| compound | case | method | remark | result |
|---|---|---|---|---|
| disordered RuO2 layer on Ru(0001), with 3.8 OH per nm² (a model of ruthenium's native oxide) | reaction SiMe2(NMe2)2 → SiMe2(NMe2)* + NMe2* (SiMe2(NMe2)2 = bis(dimethylamino)dimethylsilane), 1.57 nm² cell | r²SCAN+rVV10 | one patch of a glass that a learned potential made | Bader charge on the reacting Ru atom in the transition state 1.38 e; Bader charge on the reacting O atom in the transition state -1.34 e; Bader charge on the reacting Si atom in the transition state 2.99 e; Bader charge on the reacting N atom in the transition state -1.10 e |
| clean ruthenium (0001) surface | reaction [C2H3O2]* + MoCl5 → Cl* + [C2H3O2]MoCl4* at a full inhibitor layer of acetic acid (bound by AcOH → C2H3O2* + ½ H2; 7.6 per nm²), in-plane cell area 1.57 nm² | r²SCAN+rVV10 | - | Bader charge on the reacting Ru atom in the transition state 0.28 e; Bader charge on the reacting O atom in the transition state -1.18 e; Bader charge on the reacting Mo atom in the transition state 1.97 e; Bader charge on the reacting Cl atom in the transition state -0.60 e |